Compound	Case	Theory	Shortest bond from adsorbate C to surface Ru [Å]	Shortest bond from adsorbate H to surface Ru [Å]	Longest C-H bond length within the adsorbate [Å]
additional CH3 on Ru(10-15) already covered with 7.4 CH3/nm²	in-plane cell area 1.35 nm²	rev-vdW-DF2	2.15	2.00	1.14